Computed values

[r2SCAN+rVV10] clean ruthenium (0001) surface, reaction Ru(dmbd)(CO)3 → Ru(dmbd)(CO)3* (between the inhibitors; Ru(dmbd)(CO)3 = tricarbonyl(2,3-dimethylbutadiene)ruthenium) at a full inhibitor layer of pyridine (bound by pyridine → pyridine*; 2.5 per nm²), 1.57 nm² cell (remark: not checked against measurements; the inhibitors move aside, over an unknown barrier; the top may be a constrained point on the way into the layer): transition-state energy (relative to the separated reactants) = 1.14 eV, activation barrier (from the adsorbed state) = 1.91 eV
[r2SCAN+rVV10] OH-terminated amorphous SiO2 (4.1 OH nm⁻²), reaction O-H* + MoCl5 → O-MoCl4* + HCl at a full inhibitor layer of (tert-butyl)(dimethylamino)dimethylsilane (bound by SiMe2(tBu)(NMe2) + H* → SiC6H15* + C2H7N; 2.1 per nm²), 1.45 nm² cell (remark: not checked against measurements; one patch of a glass that a learned potential made; the slab has a lower form): transition-state energy (relative to the separated reactants) = 0.59 eV, activation barrier (from the adsorbed state) = 1.29 eV, shift of the transition-state energy by the inhibitor (inhibited less uninhibited surface, each at its best site) = 1.00 eV, reaction energy (from the separated reactants to the adsorbed products) = 0.32 eV, reaction energy (from the separated reactants to the separated products) = -0.03 eV